{"formula": "cotunnite-type BaH2(010) surface", "case": "6.2 Å thick film", "xc": "DFT-r2SCAN", "ionization energy [eV]": 3.91}